First-principles data

formula  symmetry  case  method  remark  result
FeSe  P6_3/mmc, No. 194  -  LDA  -  spin polarisation of the electronic states near the Fermi level -38.76 %
CaMnAlIn2  P4/mmm, No. 123  lattice fixed to that of BaMnAlIn2  HSE06  -  spin polarisation of the electronic states near the Fermi level 11.91 %
In3TiSn2O6  C2/m, No. 12  C2/m ordering, 67% unlike pairs  r²SCAN  doubtful  spin polarisation of the electronic states near the Fermi level -8.03 %
VPt3Se6Te2  P3m1, No. 156  uniaxial strain ε = +1% along [11-20]  r2SCAN+D3(BJ)  -  spin polarisation of the electronic states near the Fermi level 44.94 %; largest on-site spin moment 1.830 μ_B; E(ε) − E(0) -2.141 meV atom⁻¹; axial stress under uniaxial loading (tensile positive) 0.693 GPa
Sr3MnN3  P6_3/m, No. 176  (0001) plane strained biaxially by -1%  PBEsol  doubtful  spin polarisation of the electronic states near the Fermi level 53.55 %
ScTi4Tl5  P4/mmm  -  r²SCAN  -  spin polarisation of the electronic states near the Fermi level -10.99 %; largest on-site spin moment 0.478 μ_B
Ni2Cu3  Immm  -  AM05  doubtful  spin polarisation of the electronic states near the Fermi level -15.55 %
CsIrF6  R-3m, No. 166  uniaxial ε_[0001] = +1.5%, ε_⊥ = 0  r²SCAN  -  spin polarisation of the electronic states near the Fermi level -100 %; largest on-site spin moment 1.297 μ_B; E(ε) − E(0) -0.079 meV atom⁻¹; axial stress under uniaxial loading (tensile positive) 0.482 GPa